According to optB88-vdW, triclinic Zn3Cd3B2P2O14 (P1) (remark: doubtful: it includes the strain energy of another functional's geometry) has a mixing energy relative to Zn3BPO7 and Cd3BPO7 in the Cm structure of 0.085 meV atom⁻¹.